{"formula": "AlRu6Ti3Si2", "sg": "Fddd, no. 70", "xc": "DFT (r2SCAN)", "net spin moment [Bohr magnetons per atom]": 0.00}